First-principles data

Within r²SCAN, As1 Na2 Pt1 [Cmcm] is found to have a crystallographic density D_x of 6.23 g/cc, an energy relative to the most stable decomposition products of 28 meV/atom, a cohesive energy of 3.25 eV/atom and a D(E_F) of 0.54 per eV per atom. Within r²SCAN, Mg1 Pt1 Si1 [Pnma] is found to have a crystallographic density D_x of 8.56 g/cc, a cohesive energy of 4.79 eV/atom and a D(E_F) of 0.27 per eV per atom. dolerophanite (copper oxysulfate) was studied in a test of r²SCAN+rVV10's magnetic order (no splitting calculated), where its average altermagnetic spin splitting (HSE06) equals 0.000 eV. Within r²SCAN, Li1 Pt2 Tc1 [P-6m2] is found to have a B_0 of 161 GPa. Within GGA-PBE, Li2PdGa [F-43m] is found to have a magnetization M of 0.00 Bohr magnetons per atom. Within GGA-PBE, Ru3 Ta2 V1 [Cmmm] is found to have a crystallographic density D_x of 12.95 g/cc, an energy relative to the most stable decomposition products of 16 meV/atom, a cohesive energy of 7.26 eV/atom and a D(E_F) of 1.03 per eV per atom. Within r²SCAN+rVV10, Cs2Hg3Te4 [Pbcn] is found to have a heat of formation of -0.64 eV/atom. Within PET-MAD, by classical dynamics, Ba1 F5 La1 [I41md] (element: F, temperature: 800, vacancies: 0) is found to have a log10 D*(F) at 800 K (value or upper limit, perfect crystal, universal-potential MD) of -5.36 cm²/s, a log₁₀ σ_ion of F (value or upper limit, 800 K, perfect crystal, uMLIP-MD) of 0.06 S/cm and an activation energy for F diffusion in the perfect crystal from MD with a universal potential of 0.35 eV.